- MgRh2Al (P4/mmm): HSE06 (remark: doubtful: it includes the strain energy of another functional's geometry) energy of formation -1.06 eV/atom